DFT results

formula  space group  system  method  result
K2PtBr6 (potassium bromoplatinate)  P4/mnc  (001)-plane biaxial strain: +1.5%  PBEsol  out-of-plane strain ε⊥ for the (001) orientation -1.556 %
NiAs-type baria  P63/mmc  -  r2SCAN+D4  mean atomic volume 20.4 Å^3/atom
Mg3WN4  C2/m  +1% biaxial strain in the (001) plane, other dimensions held  mTASK  calculated bandgap energy 3.02 eV
TiWCSi  R3m  -  r2SCAN  mean atomic volume 13.1 Å^3/atom
BaSrRhGe  R3m  -  PBEsol  density of electronic states g(E) within roughly 0.2 eV on either side of the Fermi level 1.015 states/eV per atom; average Fermi velocity 2.580 10⁵ m/s
Ta8Si  I4/mmm  -  r2SCAN+SOC  density of electronic states g(E) within roughly 0.2 eV on either side of the Fermi level 0.828 states/eV per atom
CdZn5S5Se  P3m1  -  HSE06  E_form -0.88 eV atom⁻¹
CsNaBi2Ti4O12  Amm2  -  HSE06  mass per unit volume 5.625 g/cm^3; average nearest-neighbor distance 1.960 Å; cell parameter a 7.612 Å; length of lattice vector b 7.538 Å; lattice constant c 9.850 Å; average Cs-site bond length (12 nearest neighbors) 3.057 Å